DFT results

[HSE06 ΔSCF on r²SCAN+rVV10 geometries] hydroxylated h-La2O3(0001) with 10.0 OH nm⁻², F atom (in F5W; bonded to W; F-W 1.87 Å) of the adsorbed product of the step O-H* + WF6 → O-WF5* + HF, adsorbed at an areal density of 0.83/nm² (remark: not checked against measurements; one of several forms of this termination; the surface is metastable, as it has a lower form; the product may have lower forms; a little less sure, as it converged slowly): F 1s binding energy minus that of F bonded to W in gaseous WF6 = -5.06 eV
[PBEsol ΔSCF on r²SCAN+rVV10 geometries] bare cubic TaN(100), distorted, C atom (bonded to 3 F and C; one of 2 alike) of intact adsorbed hexafluoroacetylacetone (enol), coverage 0.65 per nm² (remark: not checked against measurements; the thin slab distorts; the surface is metastable, as it has a lower form; the slab is probably too thin, so it may be 0.4 eV off): core-level C 1s binding-energy shift (relative to C bonded to 3 F and C in gaseous Hhfac, a mean over 2 such atoms, after adding the adsorbate-free surface's work function) = -3.24 eV
[LDA] SrTiO3-based perovskite alloy with 4 Bi on the Sr sublattice and 4 Sc on the Ti sublattice per 8 formula units, stress-free SQS, single configuration, sp. gr. Cc, pseudocubic c ≥ b ≥ a (remark: the same calculation in r2SCAN+rVV10 missed its lab check; the cell is polar, so this may be a frozen ferroelectric's response; omits the quantum motion that keeps real SrTiO3 non-polar): soft-mode frequency (E ∥ a) = 21 cm⁻¹, polar soft-mode frequency ωSM along b = 21 cm⁻¹, ω_soft (E ∥ c) = 21 cm⁻¹, fractional soft-mode contribution to ε_ion along a = 0.45, b-axis soft-mode contribution normalized to the b-axis ionic dielectric constant = 0.71, soft-mode fraction of the ionic dielectric constant along c = 0.71
[r²SCAN+rVV10] tetragonal (P42/nmc) ZrO2 with La on 6.25% of the cation sites and Ta on 6.25% of the cation sites, clamped to the polar phase's (001) plane at -2% biaxial strain, in its own lowest orientation, one quasi-random Zr28La2Ta2O64 cell (remark: this method missed its lab check): energy referenced to the polar Pca21 film = -7.0 meV per formula unit
[PBEsol on HSE06 geometries] 4H-silicon carbide, substitutional Al impurity at the Si site neighboring a substitutional Al impurity at the Si site, 4H, charge state -1, spin 1/2, hh configuration on the Si sublattice, near-Cs symmetry: net unpaired spin on all aluminum atoms combined = 0.05 electrons, net unpaired spin on all carbon atoms combined = 0.90 electrons, net unpaired spin on all silicon atoms combined = 0.05 electrons
[RPBE on rescaled r²SCAN geometries] ScAl (Pm-3m), free-standing 3.1 nm thick (110) film, 13 atomic layers (remark: this method missed its lab check on elements' work functions): electron work function = 3.49 eV
[HSE06] cubic diamond (carbon), substitutional Zn atom, charge -1, spin 1/2, about C3v symmetry, nucleus: C with 4 C at 1.49 to 1.56 Å, 1.49 Å from the atom with the most spin, mean of 3 alike: ¹³C Fermi contact term a = -16.3 MHz, anisotropic ¹³C HFC A_aniso (A∥ = A_iso + 2A_aniso) = 1.47 MHz, net unpaired spin inside the atomic Voronoi polyhedron = 0.002 electrons, Ns↑ − Ns↓ in the atom's PAW sphere = -0.002 electrons, atomic p spin population ρp (PAW sphere) = -0.006 electrons
[PBEsol] alpha-cristobalite SiO2 (101) surface carrying 4.9 × 10¹⁴ single silanols/cm², band of the O-H stretch of OH bonded to Si (the higher in wavenumber of 2 such; one mode per cell) at the reacting site after the step O-SiMe3* + Si2Cl6 → O-Si(SiCl3)Cl2* + SiMe3Cl (earlier: SiMe3(NMe2) binds at O-H and loses NMe2 as HNMe2; SiCl3 = trichlorosilyl), lateral cell size 1.6 nm² (remark: not checked against measurements; the product may have lower forms; rough, from few k-points): absolute IR intensity A per cell (E ∥ surface, both directions summed) = 110 km/mol
[rev-vdW-DF2] elementary step Rh(CH2CHCH2)(CO)2* → Rh(CH2CHCH2)(CO)* + CO* on Rh(211) at an O precoverage of 7.5 nm⁻², simulation cell of 1.07 nm² in the surface plane (remark: this method missed its lab check on clean surfaces' barriers; the layer rearranges into a higher form than its reference, and a lower one may exist; it binds differently on the clean surface): difference in gas-referenced transition-state energy between the covered and clean surfaces (covered − clean) = 2.07 eV
[HSE06] vacant Ge site near the boundary between HfO2 and a Ge(001) substrate, interface 1: upper (001) face of Ge next to HfO2, distance into Ge: 4.7 Å, site coordination: 4 Ge (remark: one site in one model; not converged with the cell's size; this method missed its lab check; includes rebonding): vertical CTL (0 → -1) referenced to the Ge VBM = 0.13 eV, E(q = -1, geometry of q = 0) − E(q = -1, relaxed geometry) = 0.03 eV, vertical CTL (-1 → 0) referenced to the Ge VBM = -0.15 eV, E(q = 0, geometry of q = -1) − E(q = 0, relaxed geometry) = 0.25 eV, ΔQ (0/-1) = 20.3 amu^½ Å
[HSE06] V_N–H pair near the Si3N4/Al0.25Ga0.75N heterointerface on the polar faces, 1.4 Å into amorphous Si3N4 from interface 2 (N face, (000-1), of Al0.25Ga0.75N) (remark: one site in one model; the passivant doesn't stay bonded at the defect; its depth differs with its charge; not checked against measurements): E_bind(H) (relative to the isolated atom, εF at the VBM of Al0.25Ga0.75N, positive if exothermic) = 5.92 eV, energy released on binding a free H atom with the Fermi level in the middle of the Al0.25Ga0.75N band gap = 4.06 eV
[r²SCAN ΔSCF on r²SCAN+rVV10 geometries] adsorbate-free β-Si3N4(0001), Ta atom (bonded to 5 N, and to N of the surface) of intact adsorbed Ta(NMe2)5, adsorbed at an areal density of 0.67/nm² (remark: not checked against measurements; the surface is metastable, as it has a lower form; at best metastable, as a reacted form is lower; less sure for a transition metal in a compound): initial-state part of the Ta 4f7/2 shift (relative to Ta bonded to 5 N in gaseous Ta(NMe2)5) = 3.20 eV
[PBEsol on HSE06 geometries] α-aluminium oxide, substitutional Tc impurity at the Al site, charge +3, spin 1/2, about C1 symmetry, nucleus: O with 3 Al at 1.92 to 2.10 Å and 1 Tc at 1.97 Å, 1.97 Å from the atom with the most spin: isotropic hyperfine parameter a for ¹⁷O = -3.09 MHz, A_dip(¹⁷O) (A∥ = A_iso + 2A_dip) = -8.74 MHz, eQV_zz/h at the ¹⁷O nucleus = 3.12 MHz, net unpaired spin inside the atomic Voronoi polyhedron = 0.056 electrons
[harmonic transition-state theory on optB88-vdW//rev-vdW-DF2] the reaction Si3H8* → SiH3SiH2SiH2* + H* on Si-terminated tetragonal MoSi2(112) precovered with 1.8 C6H6 per nm², 1.65 nm² cell (remark: the same calculation in rev-vdW-DF2 missed its lab check on clean surfaces' barriers; an adsorbed state may be short-lived): 300 °C reverse rate constant per site at unit coverages, log10(k/s⁻¹) = 0.2
[ωB97M-V/SMD//B3LYP-D4] INT3 of Si-N bond hydrolysis in the Si(NH2)3-N(CH3)SiH3 cluster model of SiCN in water, 3 further explicit waters, in pure water, associative path; at this point: adduct: WBI of the Si–N bond to the leaving group = 0.62, IAO charge on the leaving N = -1.00 e
[TASK on r²SCAN geometries] zinc-blende SiC (3C, F-43m) containing 7.6×10²⁰ Pb atoms/cm³ in place of 1.56% of the Si atoms, periodic charge-neutral doping, pristine r2SCAN lattice constants, SOC not included (remark: the same calculation in HSE06 missed its lab check): calculated doping-induced band gap change between the host-like band edges = -0.008 eV